First-principles data

## hexagonal carborundum [P63mc], S_C at the Si core of the vacancy-type Frank partial, 4H polytype, b = 1/4[0001], line direction ⟨11-20⟩, fault plane (0001), lowest-energy core found, one defect every 12.3 Å along the line
dielectric-dependent r²SCAN hybrid on r²SCAN geometries results
remark: the same calculation in r2SCAN missed its lab check in Si
segregation energy to the dislocation for charge state +2, sign chosen so that positive means attraction: 1.85 eV